Crystal & Symmetry & Case & Method & Remark & Result \\
\hline
Zr₆Al₂GaC₃ & C2/m, #12 & - & GGA-PBEsol & without LO-TO splitting & highest phonon wavenumber at q = 0 (without LO–TO splitting) 594 cm-1 \\
In₂BiSbS₆ & Pmn2₁, #31 & +0.75% biaxial strain parallel to (100) & r²SCAN & - & lowest optical-branch frequency at the BZ center (negative for an imaginary mode) 22.36 cm-1 \\
HgZn₃S₄ & Cm, #8 & pressurized to 1 GPa & Stillinger-Weber (force field) & without LO-TO splitting & highest phonon wavenumber at q = 0 (without LO–TO splitting) 467 cm-1 \\
Ta₃Ga & Pm3̄n, #223 & - & AM05 & - & E_f -0.11 eV per atom \\
Hf₃SnO₈ & P4̄3m, #215 & - & HSE06+BSE & - & exciton binding energy (lowest direct state) 0.523 eV; first bright exciton energy EX 5.349 eV; 589 nm refractive index with excitonic contributions included 2.176 \\
trigonal barium silicide & P3̄m1, #164 & pressurized to 1 GPa & GGA-PBEsol & - & DOS near EF (about ±0.2 eV) 0.380 states/eV per atom; mean Fermi velocity ⟨vF⟩ 5.798 10⁵ m/s; Hill shear modulus 41.66 GPa; aggregate Young's modulus Y (VRH) 102.2 GPa; C11 127.4 GPa; C12 41.23 GPa \\
Ta₂NiAl₃ & R3̄m, #166 & - & HSE & - & lowest optical-branch frequency at the BZ center (negative for an imaginary mode) 122.2 cm-1 \\
In₃AsS₃ & Cm, #8 & uniaxial strain ∥ [001]: +4.5%, transverse dimensions constant & GGA-PBEsol & without LO-TO splitting & highest phonon wavenumber at q = 0 (without LO–TO splitting) 332 cm-1 \\
YTl₂BiSe₂S₂ & P2/m, #10 & - & DFT-LDA & - & theoretical E_gap 0.48 eV \\
CoAlSi & P4/nmm, #129 & - & GGA-PBEsol & - & DOS near EF (about ±0.4 eV) 0.517 states/eV per atom; largest normal-mode wavenumber at the simulation cell's Brillouin-zone center 462.9 cm-1 \\
VCrIr₃Mn₃ & P6̄m2, #187 & ε_[112̄0] = -1%, uniaxial & GGA-PBEsol & - & lowest optical-branch frequency at the BZ center (negative for an imaginary mode) 103.9 cm-1 \\
Ti₂ZnPb & P4/mmm, #123 & - & DFT-LDA & - & cell volume per atom 16.8 Å3/atom \\